[CCSD(T)//ωB97X-D3(BJ)] the gas-phase dissociative ionization e⁻ + Zr(OMe)2 → Zr(OMe)⁺ + OCH3 + 2 e⁻ (remark: not checked against measurements; a ground state's spin is unsure): 0 K thermochemical threshold energy = 11.05 eV
[HSE06 + a hydrogenic model with r²SCAN's band mass] IGZO [R3m, No. 160], Nb-on-Ga substitution (remark: less sure for a partly filled d or f shell; the host's gap may be too narrow): E(1+/2+) - E_VBM = 2.93 eV, E_CBM - E(1+/2+) = 0.11 eV, E(0/1+) - E_VBM = 3.01 eV, E_CBM - E(0/1+) = 0.03 eV
[DFT (PBEsol)] H-terminated Ge(100)-(2×1) (one H per dimer atom), band of the symmetric N-C stretch of CH3 bonded to N (mixed with the rock of CH3 bonded to N; one mode per cell) at the reacting site after the step Ge-H* + SiMe3(NMe2) → Ge-NMe2* + SiHMe3, 1.3 nm² surface cell (remark: the product may have lower forms): harm. freq. = 949 cm⁻¹
[RPBE + transition-state theory with r²SCAN vibrations] aluminum adatom on the L1_2-type Al3Lu(111) face terminated by both aluminum and lutetium, bulk-terminated surface (remark: the same calculation in r2SCAN missed its lab check on pure metals' adatoms; this ideal face wouldn't be stable in equilibrium): log10 D_defect (cm²/s) at 300 °C = -7.6
[r²SCAN with HSE06 band edges] fluorite calcium difluoride, interstitial Ni atom, dopant-favourable growth limit, μ_Ni − μ_Ni(elemental) = 0 eV (remark: a lower state may be missing; not checked against measurements): formation energy E_f of the defect with charge +1 for a Fermi level at the top of the valence band = -1.42 eV, formation energy E_f of the defect with charge 0 for a Fermi level at the top of the valence band = 5.58 eV, formation energy E_f of the defect with charge -2 for a Fermi level at the top of the valence band = 21.88 eV, energy of defect formation with the Fermi level at the gap centre = 3.30 eV
[r²SCAN+rVV10] a-HfO2 (6.7 OH/nm²), reaction O-H* + butanal → O-(butanal·H)*, surface cell area 1.19 nm² (remark: one patch of a glass that a learned potential made; other bonds change too): H–O separation at the saddle point for the bond that forms = 1.21 Å, C–O separation at the saddle point for the bond that forms = 1.44 Å, O–H separation at the saddle point for the bond that breaks = 1.20 Å, lower bound on the saddle-point imaginary frequency = 814 cm⁻¹
[DFT (PBEsol)] amorphous SiO2 with a surface OH density of 4.1 nm⁻², band of the bend of CH bonded to two C and Hf (the 5th highest in wavenumber of 5 such; 3 modes per cell) at the reacting site before the step O-H* + O-Hf(C5H5)(NMe2)2* → (O)2Hf(C5H5)(NMe2)* + HNMe2 (earlier: HfCp(NMe2)3 binds at O-H and loses NMe2 as HNMe2), 1.5 nm² surface cell (remark: not checked against measurements; one small patch, and a learned potential made the glass; rough, from few k-points): I_IR per cell (in-plane, x + y) = 51 km/mol
[transition-state theory on rev-vdW-DF2//r²SCAN+rVV10 (no better than guessing on published processes)] TiN(100) (bare) versus OH-terminated a-Al2O3 at 7.2 per nm², initial uptake of MoOCl4 with no inhibitor, 10 Pa precursor partial pressure (remark: this method missed its lab check on sticking probabilities; first steps on ideal surfaces, not a film's selectivity; one patch of a glass that a learned potential made; the slab has a lower form; this approach missed its lab check on selectivity; uptake on TiN(100) may be too high): log₁₀ of the uptake-rate ratio of TiN(100) to Al2O3 at 250 °C = 0.0, log₁₀ of the uptake-rate ratio of TiN(100) to Al2O3 at 400 °C = 0.0, log₁₀ of the uptake-rate ratio of TiN(100) to Al2O3 at 550 °C = 0.0
[PBE0-D3(BJ)//ωB97X-D3(BJ)] gas-phase dissociative electron attachment e⁻ + Ir(MeCp)(chd) → Ir(chd)⁻ + MeCp, chd: 1,3-cyclohexadiene (remark: not checked against measurements): 0 K thermochemical threshold energy = 4.75 eV
[RPBE//rev-vdW-DF2] breakdown of CH2CNC already adsorbed on ruthenium (0001) into CH2C* and CN*: forward activation barrier from the adsorbed reactant = 0.43 eV
[B2GP-PLYP-D3(BJ)//ωB97X-D3(BJ)] gaseous HfHCl, name: chlorohydridohafnium (remark: not checked against measurements): first vertical ionization energy = 7.55 eV, adiabatic IP = 7.13 eV, electron affinity E(optimized neutral) − E(optimized anion) = 1.01 eV, E(neutral) − E(anion) at the anion's equilibrium geometry = 1.18 eV
[HSE06-D3//r²SCAN+rVV10] acetic acid adsorbed on β-Si3N4(0001) with 6.0 F and 6.0 NH per nm², coverage 0.67 × 10¹⁴ cm⁻², molecular state (remark: not checked against measurements): adsorption energy E_ads (negative = exothermic) = -0.64 eV
[HSE06-D3(BJ)//r²SCAN+rVV10] ZrO2(-111) (monoclinic, fluorinated surface, 18.0 F/nm²), reaction Zr(TMEDA)* + 4 F* → Zr vacancy + ZrF4(TMEDA)(g) (TMEDA = tetramethylethylenediamine) at a top Zr atom (originally bonded to already come out onto the surface, 6.4 Å from its site, and has 6 F), on a reconstructed surface, cell area 1.33 nm² (remark: not checked against measurements; the surface has many rebuilt forms, and lower ones may exist; the surface is metastable, as it has a lower form): ΔE_des of the etch product = 3.12 eV
[rev-vdW-DF2//r²SCAN+rVV10] a-WO3 with 4.1 OH/nm² (W native oxide model), Mo(C6H6)2 adsorbed, surface cell area 1.46 nm² (remark: not checked against measurements; a structure isn't fully relaxed; an electron probably moves on adsorption; may be too low, as electrons probably enter the slab's coarsely sampled conduction band; one patch of a glass that a learned potential made; the adsorbed molecule is an ion): E_ads of the molecule (negative = bound) = -1.26 eV
[r²SCAN with HSE06 band edges] elemental silicon, substitutional Se atom, each chemical potential set to the energy per atom of the pure element (remark: not checked against measurements): energy of defect formation with the Fermi level at the gap centre = 1.22 eV, stable charge state q at midgap E_F = 1 e
[r2SCAN meta-GGA] trigonal strontium digermanide, cell and coordinates from the r²SCAN meta-GGA: G/A (ballistic) across (0001) = 0.0438 ×10¹⁵ S/m², G/A (ballistic) across (10-10) = 0.0801 ×10¹⁵ S/m², G/A (ballistic) across (11-20) = 0.0805 ×10¹⁵ S/m², G/A (ballistic) across (10-11) = 0.0695 ×10¹⁵ S/m²
[RPBE ΔSCF on r²SCAN+rVV10 geometries] bare RuAl(110) surface, surface Al atom (bonded to 6 Ru and 4 Al, and to C of the adsorbate; level with the adsorbate-free surface's top heavy atom) beside reacted GaMe3 (split into CH3Ga (on Ru), CH3 (on Ru) and CH3 (on Al and Ru)), θ = 1.00 nm⁻² (remark: its lab check passed, but had no case like this; its calibration, in a metal, may not carry over; other products may be lower): Al 2p3/2 XPS peak position on a Fermi-referenced binding-energy scale calibrated with one measured line = 72.25 eV
[r²SCAN-D4//ωB97X-D3(BJ)] RuI2 + I⁺ + 2e⁻ channel in the electron ionization of gas-phase RuI3 (remark: not checked against measurements; includes a large, rough spin-orbit shift): 0 K thermochemical threshold energy = 12.34 eV
[rev-vdW-DF2] atomic H on the stepped Mo(321) surface, least strongly bound atom of the H adlayer (14.4 nm⁻², 8 per cell), lowest-energy site, other adatoms remaining on the surface: Δz of H from the topmost clean-surface atoms (positive outward) = 0.65 Å, shortest H–Mo distance = 1.90 Å, distance between H and its nearest H neighbour in the adsorbed layer = 2.62 Å, net Bader charge of H = -0.40 e
[transition-state theory on r²SCAN+rVV10 (no better than guessing on published processes)] Cu(111) (clean) vs. a-HfO2 (6.7 OH nm⁻²), initial uptake of HfCl4 with no inhibitor, 10 Pa precursor partial pressure (remark: this method missed its lab check on sticking probabilities; first steps on ideal surfaces, not a film's selectivity; one patch of a glass that a learned potential made; the limits are for a further step that takes 1 s or no time; this approach missed its lab check on selectivity; uptake on HfO2 may be too high): log10 uptake-rate ratio, Cu(111) over HfO2, at 150 °C (lower bound) = -3.0, log10 uptake-rate ratio, Cu(111) over HfO2, at 250 °C (lower bound) = -5.5, log10 uptake-rate ratio, Cu(111) over HfO2, at 350 °C (lower bound) = -7.2, upper limit of log10 of the uptake rate on Cu(111) over that on HfO2 at 150 °C = 0.0, upper limit of log10 of the uptake rate on Cu(111) over that on HfO2 at 250 °C = 0.0, upper limit of log10 of the uptake rate on Cu(111) over that on HfO2 at 350 °C = 0.0
[optB86b-vdW] stack of α-In2Se3-type In2S3 (fourfold side up), α-In2Se3-type In2S3 (fourfold side down) and α-In2Se3-type In2S3 (fourfold side down) (bottom to top) in AcBbA BaAcB AbBcA stacking, atomic planes listed from the bottom, A/B/C for anions and a/b/c for cations (remark: not checked against measurements; rough, as the gap is nearly or fully closed): binding energy per interface between layers = 19.31 meV/Å², potential step ΔV (upper minus lower vacuum) = -1022.7 mV, out-of-plane 2D polarization (positive upward) = -9.055 pC/m
[PBEsol on HSE06 geometries] boron nitride [F-43m, No. 216], N vacancy defect, charge 0, spin 1/2, about D2d symmetry, nucleus: B with 4 N at 1.56 Å, 2.52 Å from the atom with the most spin, mean of 8 alike: isotropic ¹¹B hyperfine coupling constant = 7.34 MHz, axial part b of the boron-11 hyperfine tensor (where A∥ = a + 2b) = 0.98 MHz, C_Q(¹¹B) = 0.06 MHz, Voronoi atomic spin population ρ = 0.009 electrons
[a collision-limit estimate on r²SCAN-D4//PBE0-D3(BJ)] gas-phase reaction AlF3(SMe2) → AlF3 + Me2S (remark: not checked against measurements): upper-bound log10 k(p→∞) at 200 °C, with k in s⁻¹ = 3.0, upper-bound log10 k(p→∞) at 300 °C, with k in s⁻¹ = 5.6, upper-bound log10 k(p→∞) at 400 °C, with k in s⁻¹ = 7.3
[transition-state theory on HSE06-D3(BJ)//r²SCAN+rVV10] a-Al2O3 (7.2 OH/nm²), reaction OH* + benzotriazole → C6H4N3* + H2O, 1.11 nm² surface unit cell, gas-phase pressure of 10 Pa (remark: not checked against measurements; one patch of a glass that a learned potential made; other bonds change too; the slab has a lower form): −k_B d ln k_des/d(1/T) of the gaseous product at 250 °C = 0.62 eV, decadic logarithm of the rate constant for release of the gaseous product from the surface in s⁻¹ at 250 °C = 11.3